DFT results

CoSi (No. 198), randomly distributed N interstitials, 12.0 per 100 lattice sites, begun with parallel moments / DFT-PBEsol (remark: not fully relaxed) / mean size of an atom's magnetic moment 0.00 μB / largest size of an atom's magnetic moment 0.16 μB
tungsten (110) after deposition of 14.2 O per nm² onto the bare surface, one impact of a neutral 15 eV Ar atom, incident along the normal, on a line that passes 1.43 Å from O 1.2 Å above the top and 1.75 Å from O 1.2 Å above the top, slab at 0 K / r2SCAN molecular dynamics (remark: one trajectory, not a mean) / kinetic energy of the atoms that stay (at the run's end, after 304 fs) 3.86 eV / gain in potential energy (at the run's end, after 304 fs) 3.70 eV / energy carried off by the damping that stands for the surrounding solid (at the run's end, after 304 fs) 1.27 eV
yttrium interstitial in amorphous Si₂N₂O, Fermi level at mid-gap / HSE06 on r2SCAN geometries (remark: not checked against measurements; a learned potential made the glass; the guest binds to a flaw of the glass in some cells) / most stable charge state 1 e
(1̄11) HfF₄ surface, reaction Hf* + 4 F* + SiCl4(g) → Hf vacancy + HfF3Cl(g) + SiFCl3(g) at a top Hf atom (originally bonded to 6 F), 1.78 nm² cell / r2SCAN+rVV10 (remark: this method missed its lab check on which materials etch) / overall reaction energy per atom removed 2.60 eV
clean (111) surface of aluminum, W atom (in C5O5W; bonded to 5 C, and to 3 Al of the surface) of the adsorbed product of the step W(CO)6 → W(CO)5* + CO*, coverage 0.91 per nm² / r2SCAN+rVV10 (remark: the product may have lower forms) / shortest bond length W-C 1.99 Å / longest bond length W-C 2.05 Å / shortest bond length W-Al (to the surface) 3.01 Å / longest bond length W-Al (to the surface) 3.04 Å / height above the adsorbate-free surface's top heavy atom 2.7 Å
the product complex of the gas-phase protolysis WBr5 + HN(CH3)2 → W(N(CH3)2)Br4 + HBr, doublet / PW6B95-D3(BJ)//ωB97X-D3(BJ) (remark: not checked against measurements; strong spin-orbit coupling is left out) / enthalpy at 298 K relative to the separated reactants -20.8 kJ/mol
amorphous indium gallium zinc oxide with an atomic ratio of In:Ga:Zn = 3:1:2, O atom (bonded to 1 In, 1 Ga and 1 Zn; 1.72 Å from the defect) at an O vacancy holding two H (charge +2; as one H on metal and a hydroxyl; the missing O was bonded to 1 In and 2 Zn; nearest metals Zn at 1.9 Å, Zn at 2.0 Å, In at 2.1 Å, In at 3.3 Å and Ga at 3.4 Å) / DFT-r2SCAN (remark: not checked against measurements; a learned potential made the glass; without the cell's charged background, about 0.2 eV higher per unit of positive charge; with the core hole its sign may differ) / initial-state O 1s binding-energy shift (relative to its element's mean in the defect-free film) 0.22 eV / initial-state O 1s binding-energy shift (relative to the same atom without the defect) 0.45 eV
HfO2 (Pca21), Si on Hf's site next to Sr on Hf's site, charge -2, C1 symmetry, local vibrational mode: the 3rd highest of 3, mainly a stretch of O-Si / RPBE at r2SCAN's lattice (remark: its lab check passed, but had no case like this; may lie within the host's longitudinal optical band) / harmonic wavenumber 795 cm-1
rhodium interstitial in amorphous Si₄O₅N₂, charge -1, Fermi level at mid-gap, mean over cells' lowest sites / DD-PBE0 on r2SCAN geometries (remark: not checked against measurements; a learned potential made the glass) / solution energy (against a free Rh atom) -1.75 eV
cubic Y₂O₃, Hf_Y, on the Y site with 6 O neighbours at a mean 2.28 Å, net spin 1 μB at charge 0 and 0 μB at charge -1, in a metastable form at charge -1 / r2SCAN + one-dimensional multiphonon theory with HSE06 coupling (remark: a lower electronic state was found; one charge would lose its carrier to a band; such values missed their lab check badly, and real capture can be far faster) / direct multiphonon capture cross-section at 300 K (electron capture at charge 0) 2.9e-18 cm²
P21/c monoclinic phase of Hf₀.₅Zr₀.₅O₂ with Sr dopants on 6.25% of cation sites and W co-dopants on 6.25%, stress-free, one quasi-random Hf14Zr14Sr2W2O64 cell / DFT (LDA) (remark: not checked against measurements) / energy relative to the polar Pca21 phase -25.0 meV per formula unit
extra Pb atom in OSG (SiCOH) in which one quarter of the bridges are CH₂, charge 0, mean over cells / DFT-r2SCAN (remark: the glass is a bond-switching model) / Bader charge of Pb (at the start of migration) 0.90 e / net spin moment (at the start of migration) 0.0 μB / distance from Pb to its nearest atom (at the start of migration) 1.86 Å / strain energy of the glass (at the start of migration) 4.66 eV
amorphous gallium-zinc oxide (2:1 Ga:Zn), O atom (neighbours Ga at 1.86 Å (which has 4 O), Zn at 2.01 Å (4 O), Zn at 2.06 Å (4 O), Zn at 2.15 Å (4 O); 2.42 Å from the defect) at an O vacancy (charge +2; the missing O was bonded to 2 Ga and 1 Zn; nearest metals Zn at 1.9 Å, Ga at 2.5 Å, Ga at 2.8 Å, Ga at 2.8 Å and Ga at 3.2 Å) / HSE06 ΔSCF on r2SCAN geometries (remark: not checked against measurements; a learned potential made the glass; without the cell's charged background, about 0.2 eV higher per unit of positive charge) / core-level O 1s binding-energy shift (relative to its element's mean in the defect-free film) 0.48 eV
amorphous In-Ga-Zn oxide (In:Ga:Zn = 10:1:1), O atom (bonded to 3 In; 3.52 Å from the defect) at an O vacancy (charge 0; the missing O was bonded to 3 In and 1 Ga; nearest metals Ga at 1.7 Å, In at 1.9 Å, In at 2.4 Å, In at 2.9 Å and In at 3.5 Å) / DFT-r2SCAN (remark: not checked against measurements; a learned potential made the glass; with the core hole its sign may differ) / initial-state O 1s binding-energy shift (relative to its element's mean in the defect-free film) -1.06 eV / initial-state O 1s binding-energy shift (relative to the same atom without the defect) -0.08 eV
protonolysis reaction RhCl(CO)₂(g) + CH₃CH₂OH(g) → Rh(CH₃CH₂O)(CO)₂(g) + HCl(g) / transition-state theory with Eckart tunneling on r2SCAN-D4//ωB97X-D3(BJ) (remark: the same calculation in ωB97M-V missed its lab check on rates) / log10 of the rate constant in cm³ molecule⁻¹ s⁻¹ (100 °C, high-pressure limit) -17.9 / log10 of the rate constant in cm³ molecule⁻¹ s⁻¹ (200 °C, high-pressure limit) -17.3 / log10 of the rate constant in cm³ molecule⁻¹ s⁻¹ (300 °C, high-pressure limit) -16.9 / log10 of the rate constant in cm³ molecule⁻¹ s⁻¹ (400 °C, high-pressure limit) -16.7
hydrogenated amorphous silicon carbon nitride (SiCN:H) with 21 at.% H (model composition Si₄₆N₃₂C₂₆H₂₈), one Xe atom, at one cell's bottleneck, in a ring of 11 Si, 4 C and 7 N atoms, centred 1.66 Å from the nearest atom of the undisturbed glass, closest contact Xe to H 2.37 Å / r2SCAN on r2SCAN+rVV10 geometries (remark: not checked against measurements; the glass is a bond-switching model; counted from a lower form of the glass) / barrier to permeation (highest point of the easiest path through the glass, relative to the free gas) 4.34 eV / barrier to diffusion (highest point of the easiest path through the glass, relative to the lowest site) 4.29 eV